Calculated properties

| formula | symmetry | system | functional | remark | result | experiment |
|---|---|---|---|---|---|---|
| monoclinic Ba2Br2CNP | Cm, no. 8 | - | vdW-DF3-opt2 | - | volume 30.0 Å³/atom | - |
| tetragonal Au4HfV | P4/mmm, no. 123 | - | DFT-PBEsol | - | density of states within about 0.2 eV of the Fermi level 0.806 states/eV per atom; spin polarisation near the Fermi level 59.28 %; largest spin moment on one atom 1.754 μB | - |
| Nb10Se3O | Amm2 | - | r²SCAN+D3(BJ) | - | mean distance from Se to its 6 nearest neighbours 2.791 Å | - |
| hexagonal AgHfZn | P-6m2, no. 187 | - | vdW-DF3-opt2 | - | calculated band gap 0.00 eV | - |
| tetragonal Al8CuPt2Rh | P422, no. 89 | Ni at the Pt position (next to 8 Al and 2 Cu), 1 in 4 | SevenNet-0 (machine-learned potential) | - | substitution energy 0.98 eV | - |
| rhombohedral CaO8Ti4 | R-3m, no. 166 | neutral O vacancy (site 1 of 2), 26-atom cell, from the pure elements | DFT-r2SCAN | - | formation energy 6.11 eV | - |
| Sc2Te3 | P-1 | neutral Te vacancy (5-fold site), 30-atom cell | r²SCAN+D3(BJ) | doubtful: the moment doesn't fit the electron count, so bands are partly filled on this k-mesh | net spin moment of the cell 1.167 μB; largest spin moment on one atom 0.151 μB | - |
| monoclinic Cl2Se2Zr | C2/m, no. 12 | - | DFT (LDA) | doubtful | hole mass (harmonic mean over directions) 1.416 m_e | - |
| Hf2TiSiC4 | P3m1 | Ta substituting for Ti, 1 in 4 | DFT-r2SCAN | - | lattice constant a 3.398 Å; lattice constant c 11.09 Å; mean distance from the doped site to its 4 nearest neighbours 2.044 Å; change in volume per atom 0.388 % | - |
| alpha-cristobalite O2Si | - | Au at the Si position, 12.5% Au | GW (G0W0@r²SCAN) | - | calculated widest gap near the Fermi level 3.340 eV; calculated gap between filled and empty levels 1.858 eV | undoped O2Si (α-quartz, P3121): band gap 8.9 eV |
| monoclinic As5BGa2In2 | Cm, no. 8 | neutral In interstitial, 50-atom cell | r²SCAN+D3(BJ)-ATM | doubtful: the moment doesn't fit the electron count, so bands are partly filled on this k-mesh | net spin moment of the cell 0.834 μB; largest spin moment on one atom 0.054 μB | - |
| orthorhombic AlHf3N | Cmcm, no. 63 | - | DFT-PBEsol | - | bulk modulus 161 GPa | AlHf3N (phase not stated): bulk modulus 149 GPa (ceramic) |
| cubic W | Pm-3n, no. 223 | Li at a substitutional site (12-fold site), 1 in 32 | MS2 | - | density of states within about 0.4 eV of the Fermi level 0.462 states/eV per atom | - |
| orthorhombic B2CoMn2 | Cmmm, no. 65 | Pd at the Co position, 1 in 6 | optPBE-vdW | - | density of states within about 0.4 eV of the Fermi level 0.695 states/eV per atom; spin polarisation near the Fermi level -13.94 %; net spin moment of the cell 33.19 μB; largest spin moment on one atom 2.290 μB | - |
| ordered GaSe0.5S0.5 | - | N at the S position in a sheet, 1 in 8 | sX-LDA | doubtful | ionization energy 6.45 eV | - |
| triclinic ordered In0.5Al0.5P0.25Sb0.75 | P1, no. 1 | Sn at the Sb position (site 2 of 3), 1 in 12 | DFT-PBEsol | - | substitution energy 0.88 eV | - |